| compound | system | functional | remark | specific surface energy [J/m^2] |
|---|---|---|---|---|
| Heusler ZrNi2In | (110)-oriented surface, d_slab = 6.6 Å | MS-PBEl | doubtful: it includes the strain energy of another functional's geometry | 1.58 |